Simulation summary

DFT-r2SCAN gives ordered RuRh2In2.5Ga0.5 in I4mm, tetragonal (uniaxially strained by +2% along [110]) (remark: without LO-TO splitting) a highest-frequency Γ mode without LO–TO splitting of 231 1/cm.
MACE-MPA-0+D3(BJ) (machine-learned potential) predicts that AcAgOSe in P4/nmm, tetragonal has an enthalpy of formation of -2.1 eV per atom.
DFT-HSE06 gives PdAu2Zn2 in R-3m (-0.5% biaxial strain in the (0001) plane) a theoretical Eg of 0.0 eV.
DFT-r2SCAN predicts that Ga6N2P3As in P3m1, trigonal ((0001) plane strained biaxially by +3%) (remark: without LO-TO splitting) has a highest-frequency Γ mode without LO–TO splitting of 612 1/cm.
PET-MAD-S 1.6 (machine-learned potential) predicts that CdSnAsBi in I212121, orthorhombic has a volume per atom of 33 Å³ per atom.
HISS predicts that ordered CuSn0.5Si0.5S2 in I-42m, tetragonal (keeping the Cu2CoSiS4 lattice) (remark: doubtful) has a theoretical minimum direct energy gap of 1.269 eV.
DFT-HSE06 predicts that Cu2HgSnSe2Te2 in Fmm2, orthorhombic (uniaxially strained by -1% along [010]) (remark: doubtful) has a theoretical Eg of 0.2 eV.
DFT-r2SCAN gives K2NaLiTe2 in P-4m2 an enthalpy of formation of -1.2 eV per atom.